* Sc2TiAuC (P4/mmm), at 4 GPa: HSE06 (remark: without LO-TO splitting) highest optical phonon frequency at Γ 547 cm^-1